At the DFT (PBEsol) level, the (101) surface plane of tetragonal CoCu8 intermetallic [I4/mmm] (film thickness 9.7 Å) shows a surface energy of 2.07 J m-2.
At the DFT (LDA) level, the (110) surface of Ba4SrAu [P21/m] (10.6 Å film) (remark: doubtful: it includes the strain energy of another functional's geometry) shows a surface energy of 0.61 J m-2.
According to BLYP, the (11-20) surface of MgO [P63mc] (8.1 Å film) has a surface energy of 1.21 J m-2. Measurements on MgO (Fm-3m) find a mean surface energy of 1 J/m² (298 K).
At the hybrid DFT (HSE06) level, the (100) surface plane of tetragonal CsNa2TaS4 (cesium sodium tantalum sulfide) [I-42m] (film thickness 14.4 Å) shows a surface energy of 0.20 J m-2.
According to DFT (r2SCAN), the (110) surface plane of cubic FeCoGaSi (iron cobalt gallium silicide) [F-43m] (film thickness 5.9 Å) (remark: doubtful: the cells may be in different spin or electronic states, so their differences needn't come from the stated change) has a surface energy of 1.69 J m-2.
At the DFT (PBEsol) level, the (110) surface plane of pyrite-type GeN2 (film thickness 6.6 Å) shows a surface energy of 2.45 J m-2.
At the PET-OMat-S (machine-learned potential) level, the (010) surface plane of monoclinic Sr4Cu2Al3 intermetallic [C2/m] (film thickness 8.0 Å) shows a surface energy of 0.62 J m-2.
At the PET-MAD-S 1.6 (machine-learned potential) level, the (11-20) surface plane of hexagonal Au2CuSn3 intermetallic [P6_322] (film thickness 7.4 Å) shows a surface energy of 0.71 J m-2.
According to DFT (LDA), the (110) surface of Zr2Pt3Si4 [Cmce] (7.6 Å film) (remark: doubtful: it includes the strain energy of another functional's geometry) has a surface energy of 1.86 J m-2.
At the DFT (r2SCAN) level, the (11-20) surface plane of rhombohedral LaRuCo2 intermetallic [R3m] (film thickness 4.1 Å) shows a surface energy of 1.66 J m-2.
According to BEEF-vdW, the (100) surface plane of tetragonal MgPt5Pd2 intermetallic [I4/mmm] (film thickness 3.9 Å) (remark: doubtful: it includes the strain energy of another functional's geometry) has a surface energy of 1.75 J m-2.
At the LDA+U level, the (100) surface plane of triclinic CuTa2O6 (copper tantalum oxide) [P-1] (film thickness 10.9 Å) (remark: not the ground state; doubtful: it includes the strain energy of another functional's geometry) shows a surface energy of 1.07 J m-2.